{"formula": "C9H5F3MoO3", "sg": "P1, no. 1", "xc": "DD-r²SCANH", "calculated smallest direct gap [eV]": 6.000}
{"formula": "NaRbCsAs", "sg": "P6_3mc, no. 186", "case": "pressurized to 1 GPa", "xc": "hybrid DFT (HSE06)", "calculated smallest direct gap [eV]": 0.895}
{"formula": "ordered Ga0.6Al0.4P0.8Sb0.2", "sg": "Imm2, no. 44", "xc": "evGW0@PBEsol", "calculated smallest direct gap [eV]": 1.501}
{"formula": "Ag3Rb2CsAs2", "sg": "R-3m, no. 166", "case": "biaxially strained by -4.5% in the (0001) plane", "xc": "LAK", "calculated smallest direct gap [eV]": 1.493}